Computed values

r²SCAN+rVV10//rev-vdW-DF2 predicts that CH$_{3}$* → CH$_{2}$* + H* on CH$_{3}$-precovered Rh(211) (7.5 CH$_{3}$/nm²) (A = 1.07 nm²) (remark: the same calculation in rev-vdW-DF2 missed its lab check on clean surfaces' barriers; the layer rearranges into a higher form than its reference, and a lower one may exist; the slab's lower magnetic state isn't used) has an activation energy (E$_{a}$) relative to the adsorbed reactant state of 0.30 eV and a difference in gas-referenced transition-state energy between the covered and clean surfaces (covered − clean) of 1.03 eV.
optB88-vdW//rev-vdW-DF2 predicts that the reaction Al(N(CH3)2)3* → Al(N(CH3)2)2* + N(CH3)2* on Al-terminated θ-CuAl2(001) precovered with 2.2 acac per nm² (1.83 nm² cell, acac: acetylacetonate) (remark: the same calculation in rev-vdW-DF2 missed its lab check on clean surfaces' barriers; the surface itself rearranges; the layer rearranges into a higher form than its reference, and a lower one may exist; the layer has a lower arrangement that the search missed) has an activation energy (E$_{a}$) relative to the adsorbed reactant state of 1.69 eV.
RPBE//rev-vdW-DF2 predicts that the surface reaction Ir(cyclo[CCHCHCHCH])(CO)$_{2}$_ads → Ir(CO)$_{2}$_ads + cyclo[CCHCHCHCH]_ads on Ir(100) (remark: an adsorbate's ring lies on the surface, and has nearly left its metal) has an activation energy (E$_{a}$) relative to the adsorbed reactant state of 0.72 eV.
optB88-vdW//rev-vdW-DF2 predicts that the decomposition of SiH$_{3}$CH$_{3}$* to SiH$_{2}$CH$_{3}$* + H* over Ni/Si-terminated NiSi(111) in the presence of coadsorbed CH$_{3}$ (5.2 nm⁻²) (A = 1.16 nm²) (remark: the same calculation in rev-vdW-DF2 missed its lab check on clean surfaces' barriers; DFT didn't follow the whole path) has an activation energy (E$_{a}$) relative to the adsorbed reactant state of 0.72 eV, an E$_{TS}$ − E(separately adsorbed products) of 0.61 eV and a difference in gas-referenced transition-state energy between the covered and clean surfaces (covered − clean) of 0.49 eV.
rev-vdW-DF2 predicts that the reaction cyclo[C(CHCH)CHCHCHCH]* → cyclo[C(CHC)CHCHCHCH]* + H* on Al/Ru-terminated RuAl(110) (remark: this method missed its lab check) has an activation energy (E$_{a}$) relative to the adsorbed reactant state of 0.59 eV.
RPBE//rev-vdW-DF2 gives the reaction cyclo[CH2CH2CH2CHCH]* → cyclo[CH2CH2CHCHCH]* + H* on Mo/N-terminated β-Mo2N(001) an activation energy (E$_{a}$) relative to the adsorbed reactant state of 0.60 eV and a transition-state energy relative to the gas-phase reactant of 0.35 eV.
optB88-vdW//rev-vdW-DF2 gives the loss of one N atom from adsorbed N$_{2}$O to the Ru(0001) surface, leaving NO* and N*, at a CH$_{2}$CHCH$_{2}$ precoverage of 2.9 per nm² (A = 1.02 nm²) (remark: the same calculation in rev-vdW-DF2 missed its lab check on clean surfaces' barriers) an activation energy (E$_{a}$) relative to the adsorbed reactant state of 0.10 eV, an E$_{TS}$ − E(separately adsorbed products) of 2.07 eV and a transition-state energy relative to the gas-phase reactant of -1.43 eV.
r²SCAN+rVV10//rev-vdW-DF2 gives the reaction Co(tmeda)Cl2* → CoCl2* + tmeda* on Co/Si-terminated CoSi2(110) (tmeda: tetramethylethylenediamine) (remark: the same calculation in rev-vdW-DF2 missed its lab check; the path may rise further; only an estimate, as no saddle converged) an activation energy (E$_{a}$) relative to the adsorbed reactant state of 0.33 eV and a transition-state energy relative to the gas-phase reactant of -1.55 eV.